Simulation summary

NaIrS2 (P-3m1) was studied in DFT (LDA) (remark: doubtful: it includes the strain energy of another functional's geometry), where its formation energy equals -0.83 eV per atom.
Within MACE-MPA-0 (machine-learned potential), SrCa3Ag4 (P4/mmm, No. 123) is found to have a formation energy of -0.31 eV per atom.
Within DFT-HSE06, TaAu5 (P-62m, No. 189) (remark: doubtful: it includes the strain energy of another functional's geometry) is found to have a formation energy of -0.02 eV per atom.
Within SevenNet-l3i5 (machine-learned potential), CaPt2 (P63/mmc, No. 194) is found to have a formation energy of -0.90 eV per atom.
Within DFT-PBEsol, ZnAlSbTe (R3m, No. 160) is found to have a formation energy of -0.25 eV per atom.
Within DFT-HSE06, Na2LiRhH6 (Fm-3m, No. 225) is found to have a formation energy of -0.45 eV per atom.
Within vdW-DF3-opt2, Nb4WMo5 (P4/mmm, No. 123) (remark: doubtful: it includes the strain energy of another functional's geometry) is found to have a formation energy of -0.11 eV per atom.
Within DFT-r2SCAN, In2Ga3Sb5 (I-4m2) is found to have a formation energy of -0.22 eV per atom.
ZrTaAu8 (Cmmm, No. 65) was studied in DFT-HSE06, where its formation energy equals -0.13 eV per atom.
Within r2SCAN+D3(BJ), HfZr2Pt2Se10 (C2/m, No. 12) is found to have a formation energy of -1.09 eV per atom.
Within DFT-HSE06, Li4OBrCl (Cmcm) is found to have a formation energy of -1.85 eV per atom.
Au4C6Se3S3 (P1, No. 1) was studied in PBEsol+D3(BJ) (remark: doubtful: it includes the strain energy of another functional's geometry), where its formation energy equals 0.33 eV per atom.
TiIr2 (Fd-3m, No. 227) was studied in DFT (LDA) (remark: doubtful: it includes the strain energy of another functional's geometry), where its formation energy equals -0.34 eV per atom.
Co7RhZn4B4 (P1) was studied in DFT-PBEsol, where its formation energy equals -0.22 eV per atom.
Within MACE-MPA-0 (machine-learned potential), K2BeGeCl6 (R3) (remark: doubtful: it relaxed to a cell whose proportions differ from the given one's by over 8%) is found to have a formation energy of -1.60 eV per atom.
Within DFT (LDA), CsMnBr3 (P63/mmc, No. 194) (remark: not the ground state; doubtful: it includes the strain energy of another functional's geometry) is found to have a formation energy of -1.33 eV per atom.
Within DFT-PBEsol, Mg2AlGa3Te8 (C2, No. 5) is found to have a formation energy of -0.45 eV per atom.
Y2Ga6As7N (Amm2, No. 38) was studied in PET-MAD-S 1.6 (machine-learned potential), where its formation energy equals -0.48 eV per atom.
CsRu2AsP (Cmcm, No. 63) was studied in DFT-PBEsol, where its formation energy equals -0.51 eV per atom.
Within DFT-PBEsol, Hf5Fe4Zn (P4/mmm) is found to have a formation energy of -0.31 eV per atom.
HgIn4P4S (R3m, No. 160) was studied in DFT (LDA) (remark: doubtful: it includes the strain energy of another functional's geometry), where its formation energy equals -0.23 eV per atom.
Within DFT-PBEsol, LaAuGa2Al4 (P4/mmm, No. 123) is found to have a formation energy of -0.50 eV per atom.
When HgO (P3221) is measured, the formation enthalpy is -21.4 kcal/mol (hexagonal, 298 K). Within vdW-DF-C09, hexagonal HgO is found to have a formation energy of -0.63 eV per atom.
Ti3MoCu2 (P4/mmm, No. 123) was studied in SevenNet-0 (machine-learned potential), where its formation energy equals -0.19 eV per atom.
Y2FeC2 (C2/m, No. 12) was studied in r2SCAN+rVV10, where its formation energy equals -0.37 eV per atom.
ZrFeNiPd3 (R3m, No. 160) was studied in r2SCAN-L (remark: doubtful: it includes the strain energy of another functional's geometry), where its formation energy equals -0.20 eV per atom.
La2NiAl4Ge2 (I4/mmm, No. 139) was studied in DFT-PBEsol, where its formation energy equals -0.65 eV per atom.
TaW2 (P63/mmc, No. 194) was studied in PET-OMat-S (machine-learned potential), where its formation energy equals 0.08 eV per atom.
Sc5CuSe8 (F-43m, No. 216) was studied in mBEEF (remark: doubtful: it includes the strain energy of another functional's geometry), where its formation energy equals -1.64 eV per atom.
SnSO (Imma, No. 74) was studied in DFT-HSE06, where its formation energy equals -0.92 eV per atom.
In the lab, ZrO2 (baddeleyite, P21/c) shows a formation enthalpy of -1097.5 kJ/mol, or -3.7915 eV/atom (298.15 K). ZrO2 (C2/m, No. 12) was studied in SevenNet-0+D3(BJ) (machine-learned potential), where its formation energy equals -3.29 eV per atom.
InGa2P2Sb (Imm2) was studied in SevenNet-0 (machine-learned potential), where its formation energy equals -0.23 eV per atom.